According to r2SCAN meta-GGA, W$_2$Al$_3$Ge [No. 1] has an average QTAIM charge of W of -1.89 e, an average QTAIM charge of Al of 1.55 e and an average QTAIM charge of Ge of -0.85 e.
At the r2SCAN meta-GGA level, Ir6InB5 [C2/m] shows an average QTAIM charge of Ir of -0.37 e, an average QTAIM charge of In of 1.02 e and an average QTAIM charge of B of 0.25 e.
According to r2SCAN+rVV10, Ba$_7$Sb$_4$O [No. 12] has an average QTAIM charge of Ba of 1.29 e, an average QTAIM charge of Sb of -1.90 e and an average QTAIM charge of O of -1.44 e.
According to r2SCAN meta-GGA, Hf$_2$ZrInB [No. 123] has an average QTAIM charge of Hf of 1.29 e, an average QTAIM charge of Zr of 1.36 e, an average QTAIM charge of In of -1.50 e and an average QTAIM charge of B of -2.45 e.
According to r2SCAN+U, Cu$_3$Zn$_3$(AsO$_4$)$_4$ [No. 14] has an average QTAIM charge of Cu of 1.28 e, an average QTAIM charge of Zn of 1.44 e, an average QTAIM charge of As of 2.83 e and an average QTAIM charge of O of -1.22 e.
According to r2SCAN meta-GGA, Pt$_4$Cu$_3$Al$_2$ [No. 164] has an average QTAIM charge of Pt of -1.24 e, an average QTAIM charge of Cu of 0.21 e and an average QTAIM charge of Al of 2.17 e.
At the r2SCAN+rVV10 level, Ag5BiCl12 [P-1] shows an average QTAIM charge of Ag of 0.80 e, an average QTAIM charge of Bi of 1.74 e and an average QTAIM charge of Cl of -0.48 e.
According to r2SCAN meta-GGA, potassium silicide (KSi) [No. 218] has an average QTAIM charge of K of 0.75 e and an average QTAIM charge of Si of -0.75 e.
According to r2SCAN meta-GGA, SrCuNpS$_3$ [No. 63] has an average QTAIM charge of Sr of 1.56 e, an average QTAIM charge of Cu of 0.39 e, an average QTAIM charge of Np of 1.83 e and an average QTAIM charge of S of -1.26 e.
At the r2SCAN meta-GGA level, Zr$_3$NiIr$_2$ZnIn$_2$ [No. 38] shows an average QTAIM charge of Zr of 1.65 e, an average QTAIM charge of Ni of -0.85 e, an average QTAIM charge of Ir of -1.93 e, an average QTAIM charge of Zn of -0.14 e and an average QTAIM charge of In of -0.04 e.
At the r2SCAN meta-GGA level, ordered Ta$_3$Ga$_{0.5}$Al$_{0.5}$ [No. 148] shows an average QTAIM charge of Ta of 0.10 e, an average QTAIM charge of Ga of -0.87 e and an average QTAIM charge of Al of 0.29 e.
At the r2SCAN meta-GGA level, CaAsO$_3$ [No. 63] shows an average QTAIM charge of Ca of 1.64 e, an average QTAIM charge of As of 2.15 e and an average QTAIM charge of O of -1.27 e.
According to r2SCAN meta-GGA, Y$_2$Zn$_{16}$Si [No. 160] has an average QTAIM charge of Y of 1.62 e, an average QTAIM charge of Zn of -0.17 e and an average QTAIM charge of Si of -0.59 e.
According to r2SCAN meta-GGA, LaScNi$_2$Ge$_2$ [No. 164] has an average QTAIM charge of La of 1.53 e, an average QTAIM charge of Sc of 1.55 e, an average QTAIM charge of Ni of -0.63 e and an average QTAIM charge of Ge of -0.91 e.
According to r2SCAN meta-GGA, MoNi [No. 63] has an average QTAIM charge of Mo of 0.42 e and an average QTAIM charge of Ni of -0.42 e.
According to r2SCAN meta-GGA, MnPd$_{14}$Ge [No. 38] has an average QTAIM charge of Mn of 0.97 e, an average QTAIM charge of Pd of -0.10 e and an average QTAIM charge of Ge of 0.43 e.
According to r2SCAN+rVV10, C$_8$H$_5$FO$_4$ [No. 11] has an average QTAIM charge of C of 0.49 e, an average QTAIM charge of H of 0.34 e, an average QTAIM charge of O of -1.24 e and an average QTAIM charge of F of -0.69 e.
At the r2SCAN+U+rVV10 level, CuZn(OH)3Cl [P21/m] shows an average QTAIM charge of Cu of 1.22 e, an average QTAIM charge of Zn of 1.39 e, an average QTAIM charge of O of -1.22 e, an average QTAIM charge of H of 0.59 e and an average QTAIM charge of Cl of -0.73 e.
At the r2SCAN meta-GGA level, V$_3$Co$_2$Pt$_3$ [No. 47] shows an average QTAIM charge of V of 1.07 e, an average QTAIM charge of Co of -0.02 e and an average QTAIM charge of Pt of -1.06 e.
At the r2SCAN meta-GGA level, Ti$_3$CoPt$_2$ [No. 123] shows an average QTAIM charge of Ti of 1.38 e, an average QTAIM charge of Co of -1.27 e and an average QTAIM charge of Pt of -1.44 e.
At the r2SCAN meta-GGA level, Y3Mg [P4/mmm] shows an average QTAIM charge of Y of 0.36 e and an average QTAIM charge of Mg of -1.01 e.
At the r2SCAN+rVV10 level, Ba2AlBi2 [Ibam, no. 72] shows an average QTAIM charge of Ba of 1.23 e, an average QTAIM charge of Al of 0.66 e and an average QTAIM charge of Bi of -1.56 e.
At the r2SCAN meta-GGA level, NiAu$_3$Sn$_6$ [No. 14] shows an average QTAIM charge of Ni of -0.38 e, an average QTAIM charge of Au of -0.83 e and an average QTAIM charge of Sn of 0.48 e.
According to r2SCAN+U, Fe$_2$GeO$_5$ [No. 2] has an average QTAIM charge of Fe of 1.97 e, an average QTAIM charge of Ge of 2.48 e and an average QTAIM charge of O of -1.28 e.